Crystal & Symmetry & Case & Method & Result \\
\hline
Ge4PtSr2Zn3 & P-4m2, #115 & neutral V_{Zn} defect (5-fold site), 30-atom cell, from the pure elements & SevenNet-0 (machine-learned potential) & formation energy 0.41 eV \\
Fe5MnPt4 & P4/m, #83 & - & N12 & density of states within about 0.4 eV of the Fermi level 0.988 states/eV per atom; spin polarisation near the Fermi level -36.64 %; largest spin moment on one atom 3.255 μB \\